Compound	System	Method	Remark	Result
α-cristobalite SiO2(101) surface with 4.9 single silanols/nm²	etch step (*O)3SiF + MeOH(g) → (*O)2SiF(OCH3) + *OH (MeOH breaking the Si-O back bond), 1.63 nm² supercell	transition-state theory on rev-vdW-DF2//r²SCAN+rVV10	r2SCAN+rVV10 missed its lab check on barriers; a higher saddle may lie on the way	base-10 logarithm of the reaction rate in s⁻¹ per unoccupied site, starting from the gaseous reactant at 1 Torr and 250 °C -6.0; base-10 logarithm of the reaction rate in s⁻¹ per unoccupied site, starting from the gaseous reactant at 1 Torr and 600 °C -2.8; log10 of the rate constant in s⁻¹ for reaction from the adsorbed state at 25 °C -11.8; log10 of the rate constant in s⁻¹ for reaction from the adsorbed state at 250 °C -1.5; log10 of the rate constant in s⁻¹ for reaction from the adsorbed state at 600 °C 3.9
Si(111) with every top Si atom bearing a single H	etch step (*Si)SiH2F + HF(g) → *SiH + SiH2F2(g) (HF breaking the last Si-Si back bond), surface unit cell of 1.15 nm²	transition-state theory on r²SCAN+rVV10	this method missed its lab check on barriers	log10 of the rate per vacant site in s⁻¹ for barrier crossing from the gas phase, 1 Torr and 25 °C -14.2; log10 of the rate per vacant site in s⁻¹ for barrier crossing from the gas phase, 1 Torr and 250 °C -7.0; log10 of the rate per vacant site in s⁻¹ for barrier crossing from the gas phase, 1 Torr and 600 °C -3.1; log10 of the rate constant (s⁻¹) from the adsorbed state at 25 °C -9.5; log10 of the rate constant (s⁻¹) from the adsorbed state at 250 °C -0.5; log10 of the rate constant (s⁻¹) from the adsorbed state at 600 °C 4.2